DFT (LDA) predicts that tetragonal NpSi$_{3}$ (P4/mmm) has an elastic Debye temperature of 461.4 K.

DFT-PBEsol gives orthorhombic Ti$_{3}$Pt (Cmcm) an elastic Debye temperature of 243.0 K.

DFT-PBEsol predicts that orthorhombic Hf$_{3}$NiP (Cmcm) has an elastic Debye temperature of 291.8 K.

DFT-PBEsol gives Au4NiGa (Cmmm) an elastic Debye temperature of 175.9 K.

MACE-MPA-0 (machine-learned potential) predicts that NaLaZr2O6 (Pmn21) has an elastic Debye temperature of 500.3 K.

DFT-PBEsol predicts that tetragonal Mg$_{2}$TiPb (P4/mmm) has an elastic Debye temperature of 320.6 K.

DFT-PBEsol gives tetragonal TaPd$_{2}$Au (I4/mmm) an elastic Debye temperature of 311.9 K.

DFT-PBEsol predicts that orthorhombic Ta$_{2}$NbW$_{5}$ (Cmmm) has an elastic Debye temperature of 339.2 K.